First-principles data

1. Ba3CaP2Br2 (Cm, no. 8): r2SCAN meta-GGA formation energy -1.81 eV/atom
2. Nd2O2(O2) (C2/m, no. 12): r2SCAN meta-GGA formation energy -3.08 eV/atom
3. Zr2GeTe (P6_3/mmc, no. 194): r2SCAN meta-GGA formation energy -1.01 eV/atom
4. Cu2CdSnSe4 (Pmn21): r2SCAN meta-GGA formation energy -0.45 eV/atom
5. NbW4Si10 (I4/mmm): r2SCAN meta-GGA formation energy -0.34 eV/atom
6. Ni: GGA-PBEsol formation energy 0.00 eV/atom
7. La2CuO4 (Cmce, no. 64): r2SCAN meta-GGA formation energy -2.81 eV/atom
8. Ga3(BN4O12)(NO2)4(NO3)12 (I-4, no. 82): HSE06+D3 formation energy -0.40 eV/atom
9. Pd3Te4 (P-3m1, no. 164): r2SCAN meta-GGA formation energy -0.34 eV/atom
10. Co7ZnSi16 (Fm-3m, no. 225): r2SCAN meta-GGA formation energy -0.31 eV/atom
11. Yb2V2O7 pyrochlore: r2SCAN meta-GGA formation energy -3.07 eV/atom
12. fergusonite SmNbO4: r2SCAN+rVV10 formation energy -3.49 eV/atom
13. Al3Se2S2 (C2/m): r2SCAN+rVV10 formation energy -0.92 eV/atom
14. LaPa2O6 (Immm, no. 71): HSE06 hybrid DFT formation energy -3.79 eV/atom
15. ordered Hg0.25Zn0.75O (Pmn2_1, no. 31): r2SCANh formation energy -1.29 eV/atom
16. HgCd2SeS2 (Cmc2_1, no. 36): r2SCAN+rVV10 formation energy -0.58 eV/atom
17. AuBi2 (P-3m1, no. 164): r2SCAN+D4 formation energy 0.01 eV/atom
18. Ba2SnAs2 (P2_1/c, no. 14): r2SCAN+rVV10 formation energy -1.10 eV/atom
19. Mg2CdSe3 (Cmc21): r2SCAN+rVV10 formation energy -1.21 eV/atom
20. Y3In5S12 (P2_1/m, no. 11): r2SCAN meta-GGA formation energy -1.37 eV/atom
21. LaSc2Si4 (Immm, no. 71): r2SCAN meta-GGA formation energy -0.76 eV/atom
22. KZr2(AsO4)3 (R-3c): r2SCAN meta-GGA formation energy -2.29 eV/atom
23. LaAl2Ge2 (P-3m1, no. 164): r2SCAN meta-GGA formation energy -0.55 eV/atom
24. Nb3Se2 (P-3m1, no. 164): rev-vdW-DF2 formation energy -0.37 eV/atom